Computed values

According to DFT-LDA, Ni3GeSi2 (No. 6) (+2% [001] uniaxial strain) has a volume per atom of 11 Å3/atom.